Computed values

When an ultrathin sheet of molybdenum trisulfide (MoS3) (isotropic in-plane strain of -0.5%) is calculated with GGA-PBEsol (remark: doubtful: the cell may not be fully relaxed), the valence band maximum below the vacuum level is 6.09 eV. When Y2ScInN4 [I4/mmm] (+2% biaxial strain in the (110) plane) is calculated with GGA-PBEsol (remark: without LO-TO splitting), the ω_max(Γ) is 468 1/cm.